Simulation summary

[r2SCAN] Pt2CuAg [R3m]: Pt 5d PDOS at EF (states/eV/Pt atom) = 0.51, Cu 3d PDOS at EF (states/eV/Cu atom) = 0.14, Ag 4d PDOS at EF (states/eV/Ag atom) = 0.034
[r2SCAN] HfCoCuSn [No. 216]: net magnetic moment μ = 0.0 μB/atom
[r2SCAN] GdCuAl [P-62m]: reflectivity for light of wavelength 450 nm = 52 %, reflectivity for light of wavelength 550 nm = 54 %, reflectivity for light of wavelength 633 nm = 56 %, reflectivity for light of wavelength 650 nm = 55 %
[r2SCAN+rVV10] Ca3MgBr2Cl6 [No. 12]: effective electron mass in the b direction = 0.56 m0, effective electron mass at 2° to the [10−1] direction = 0.57 m0, electron effective mass me* at 25° from the (001) normal = 0.81 m0